Simulation summary

Task: estimate the r2SCAN meta-GGA result for the 24 In atoms in amorphous InGaZnO4 of low density (5.24 g/cm³) (defect-free, quenched sample 8) (remark: such values missed their lab check, which had only other elements; a learned potential made the glass).
Answer: mean abs(C_Q) of In-115 over all sites 216 MHz, mean absolute ¹¹⁵In quadrupolar coupling constant C_Q over the 15 sites coordinated by 5 O atoms 218 MHz and mean absolute ¹¹⁵In quadrupolar coupling constant C_Q over the 7 sites coordinated by 6 O atoms 208 MHz